Calculated properties

We ran r2SCAN+D3(BJ)+SOC on La2ScAg3 (space group P4/mmm) (on the lattice of Ca2ScAg3) and found that its density of states within about 0.2 eV of the Fermi level is 0.881 states/eV per atom.
When W$_{3}$N (space group P6$_{3}$22) is calculated with PBEsol, the density of states within about 0.2 eV of the Fermi level is 0.527 states/eV per atom.
We ran TM on Pt$_{5}$InGe (space group P4/mmm) and found that its density of states within about 0.2 eV of the Fermi level is 0.454 states/eV per atom.
We ran HSE06 on α-Ti ((10-10)-plane biaxial strain: +1%) and found that its density of states within about 0.2 eV of the Fermi level is 0.561 states/eV per atom and its mean Fermi velocity is 4.208 10⁵ m/s.
When YLa2Ga3 (space group P4/mmm) is calculated with HSE06, the density of states within about 0.2 eV of the Fermi level is 0.351 states/eV per atom, the shear modulus (Hill average) is 36.19 GPa, the Young's modulus (Hill average) is 90.34 GPa, the elastic constant C11 is 87.11 GPa, the elastic constant C12 is 46.51 GPa and the elastic constant C13 is 44.72 GPa.
When V$_{4}$Ni (space group C2/m) ((001)-plane biaxial strain: +1.5%) is calculated with MS-B86bl, the density of states within about 0.2 eV of the Fermi level is 1.017 states/eV per atom.
When ZrVSi (space group P4/nmm) (in the NbVSi lattice) is calculated with OFR2, the density of states within about 0.2 eV of the Fermi level is 0.441 states/eV per atom.
When TiTaNb$_{2}$Mo$_{4}$ (space group R-3m) (in the TiTaW$_{2}$Mo$_{4}$ lattice) is calculated with WC, the density of states within about 0.2 eV of the Fermi level is 0.873 states/eV per atom.